## amorphous SiO2 with 4.1 OH per nm², reaction O-H* + Hf(MeCp)2Me(OMe) → O-Hf(MeCp)2(OMe)* + CH4 (Hf(MeCp)2Me(OMe) = methoxo(methyl)bis(methylcyclopentadienyl)hafnium) at a full inhibitor layer of bis(dimethylamino)dimethylsilane (bound by SiMe2(NMe2)2 + H* → SiC4H12N* + C2H7N; 2.1 per nm²), 1.45 nm² cell, gas at 10 Pa
transition-state theory on HSE06-D3(BJ)//r2SCAN+rVV10 results
remark: not checked against measurements; one patch of a glass that a learned potential made; the slab has a lower form; with estimated vibrations
log10 of the net rate per site in s⁻¹ at 150 °C, for this reaction in the absence of competing ones: -10.1
log10 of the net rate per site in s⁻¹ at 250 °C, for this reaction in the absence of competing ones: -8.6
log10 of the net rate per site in s⁻¹ at 350 °C, for this reaction in the absence of competing ones: -7.6